Calculated properties

transition-state theory on optB88-vdW//r²SCAN+rVV10 gives H2O adsorbed on a full inhibitor layer of bis(dimethylamino)dimethylsilane (bound by SiMe2(NMe2)2 → SiC6H17N2* + ½ H2; 0.7 per nm²) on pristine Co(0001) (1.47 nm² cell, gas at 10 Pa) (remark: r2SCAN+rVV10 missed its lab check on layers' densities and losses) a log10 of the equilibrium fractional coverage by the intact molecule, ignoring reactions (250 °C) of -7.3. transition-state theory on r²SCAN+rVV10 predicts that MoO2Cl2 adsorbed on a full inhibitor layer of acetylacetone (enol) (bound by Hacac → C5H7O2* + ½ H2; 2.7 per nm²), less one molecule per cell, on pristine W(110) (1.48 nm² cell) (remark: not checked against measurements; with estimated vibrations) has a Arrhenius activation energy of molecular desorption (400 °C) of 5.42 eV, a log10 of the prefactor of molecular desorption in s⁻¹ (400 °C) of 18.0, a log10 of the rate constant of molecular desorption in s⁻¹ (250 °C) of -34.2, a log10 of the rate constant of molecular desorption in s⁻¹ (400 °C) of -22.5 and a log10 of the rate constant of molecular desorption in s⁻¹ (550 °C) of -15.2. HSE06 ΔSCF on r²SCAN geometries predicts that an O atom (neighbours Zn at 1.95 Å (which has 5 O), In at 2.04 Å (5 O), In at 2.12 Å (6 O); 2.78 Å from the defect) at an O vacancy (charge 0; the missing O was bonded to 4 In; nearest metals In at 2.2 Å, In at 2.2 Å, In at 2.4 Å, In at 2.4 Å and In at 3.1 Å) in amorphous In-Ga-Zn-O (In:Ga:Zn = 4:2:3) (remark: not checked against measurements; a learned potential made the glass) has a core-level O 1s binding-energy shift (relative to its element's mean in the defect-free film) of -0.91 eV. CCSD(T)//ωB97X-D3(BJ) gives H atom elimination from AsH(NH₂) upon gas-phase electron capture to leave the As(NH₂)⁻ anion (remark: not checked against measurements) a thermochemical threshold energy at 0 K of 2.16 eV. DFT (PBEsol) predicts that pseudomorphic V on Ni(100) (remark: the same calculation in r2SCAN+rVV10 missed its lab check on wetting; the program warned about an electronic state) has a binding energy per atom of the first monolayer against free atoms (positive if bound) of 5.93 eV. transition-state theory on rev-vdW-DF2//r²SCAN+rVV10 gives the reaction Ru(EtCp)2 → C14H17Ru* + H* (by C-H scission, on the surface's metal atoms; Ru(EtCp)2 = bis(ethylcyclopentadienyl)ruthenium) on bare TiN(100) (1.16 nm² cell, gas at 10 Pa) (remark: this method missed its lab check on sticking probabilities; crowded by its periodic images) a log10 of the reverse rate constant in s⁻¹ (250 °C) of 7.0 and a log10 of the reaction probability per collision (250 °C) of -8.6. transition-state theory on optB88-vdW//r²SCAN+rVV10 gives the reaction MoO2Cl2 → MoO2Cl* + Cl* at a full inhibitor layer of isopropanol (bound by iPrOH → C3H7O* + ½ H2; 3.9 per nm²) on pristine Mo(110) (1.54 nm² cell, gas at 10 Pa) (remark: not checked against measurements; an upper limit; the inhibitors move aside, over an unknown barrier; with estimated vibrations) a log10 of the reaction probability per collision (400 °C) of 0.0. r²SCAN-D4/SMD//B3LYP-D4 gives H₃O⁺-assisted hydrolysis of Si(NH₂)₃–N(CH₃)₂ (a cluster mimicking SiCN) at the Si–N bond in water (3 further explicit waters, etchant at 1 mol/L, associative path) (remark: this method missed its lab check; probably overstates the barrier, as another protonated group would leave first; ωB97M-V's Si-N barriers are far below those from measured etch rates) a Gibbs energy barrier at 25 °C (largest rise from the reactants or any minimum reached first) of 37.2 kJ/mol and a log10 of the Eyring rate per bond in s⁻¹ (25 °C, 1 mol/L of etchant) of 6.3. ωB97M-V without VV10//ωB97X-D3(BJ) predicts that gaseous Fe(dmbd) (name: (2,3-dimethylbutadiene)iron) (remark: not checked against measurements) has a mean static electronic polarizability of 18.2 Å³. ωB97M-V//ωB97X-D3(BJ) gives gaseous BMe2 (name: dimethylboron) a change in the cation's energy on relaxing from the neutral's geometry of -1.27 eV. DD-PBE0 on HSE06 geometries gives Cu at the In position (Cu_In) in bixbyite diindium trioxide in Ia-3 (charge +1, spin 3/2, on the In site with 6 O at a mean 2.18 Å, about C1 symmetry, nucleus: In with 6 O at 2.11 to 2.26 Å, 3.97 Å from the atom with the most spin) (remark: the ground state is unsure) a quadrupole coupling eQVzz/h of ¹¹⁵In of -134 MHz and a net spin on the atom (in its Voronoi cell) of -0.007 electrons. a collision-limit estimate on PBE0-D3(BJ) predicts that the gas-phase reaction Mo(PF3)4 → Mo(PF3)3 + PF3 (remark: not checked against measurements) has a log10 of an upper bound on the high-pressure rate constant in s⁻¹ (200 °C) of 1.8, a log10 of an upper bound on the high-pressure rate constant in s⁻¹ (300 °C) of 4.8 and a log10 of an upper bound on the high-pressure rate constant in s⁻¹ (400 °C) of 6.8. scalar-relativistic r²SCAN gives a two-atom system of uncharged S and Pt in free space (lowest electronic state found, classical scattering by the repulsive part of the potential, by centre-of-mass energy) (remark: not checked against measurements) a momentum-transfer cross section (at 100 eV) of 3.96 Å², a momentum-transfer cross section (at 300 eV) of 2.56 Å², a momentum-transfer cross section (at 1000 eV) of 1.39 Å² and a momentum-transfer cross section (at 3000 eV) of 0.712 Å². r2SCAN meta-GGA predicts that H interstitial in amorphous InGaZnO₄ (cooling rate 270 K/ps) (charge -1, as a hydroxyl whose O is bonded to Zn at 2.01 Å, Zn at 2.06 Å, In at 2.34 Å, with the next O 2.54 Å from H) (remark: a learned potential made the glass; this method's wavenumbers just missed their lab check) has a harmonic O-H stretch wavenumber of 3694 cm-1, a O-H bond length of 0.968 Å and a Bader charge of H of 0.59 e. r²SCAN-D4//ωB97X-D3(BJ) gives the gas-phase dissociative ionization e⁻ + W(NtBu)(NMe2) → W(NMe2) + NtBu⁺ (rearranged) + 2 e⁻ (remark: not checked against measurements; a ground state's spin is unsure) a thermochemical threshold energy at 0 K of 11.44 eV. HSE06 hybrid DFT gives H at an interstitial site in amorphous In-Zn oxide (In:Zn = 1:1 at. ratio) (162-atom sample no. 6, Fermi level at the conduction band minimum, against ½H2) (remark: a learned potential made the glass; not checked against measurements; the trap may ionise in a larger cell) a formation energy at the most stable site (charge -1, as a hydroxyl beside two trapped electrons) of 0.04 eV.